Calculated properties

According to PBEsol on HSE06 geometries, a Cl_O center in m-ZrO₂ (charge +2, spin 1/2, on the O site with 3 Zr at a mean 2.09 Å, about C1 symmetry, nucleus: Zr with 6 O at 2.02 to 2.33 Å and 1 Cl at 2.45 Å, 2.33 Å from the atom with the most spin) (remark: this charge is never the stable one; the isotropic part is numerically unsure by about 3 MHz; the isotropic part lacks core polarization) has an isotropic hyperfine parameter a for zirconium-91 of 5.18 MHz.